{"formula": "rhombohedral Pd3Ge4", "sg": "No. 166", "case": "(11-20) slab, t_film = 9.8 Å", "xc": "DFT (LDA)", "work function [eV]": 4.8}
{"formula": "TaMoN", "sg": "R3m", "case": "(11-20) surface, 4.4 Å film", "xc": "DFT-r2SCAN", "work function [eV]": 3.7}
{"formula": "rhombohedral BiSc2S", "sg": "No. 166", "case": "(11-20) slab, t_film = 7.6 Å", "xc": "DFT-HSE06", "work function [eV]": 3.8}
{"formula": "Ti6In2N", "sg": "P-3m1", "case": "(10-10) surface, 10.2 Å film", "xc": "DFT-HSE06", "work function [eV]": 4.2}